DFT results

## ZrSrO₃ [R3m, No. 160]
HSE06 results
theoretical Eg: 4.98 eV

## Pt₄Pd₅Mg₂ [P1̄, No. 2], neutral Pd vacancy
r2SCAN results
M_tot(with vacancy) − M_tot(pristine): 0.00 Bohr magnetons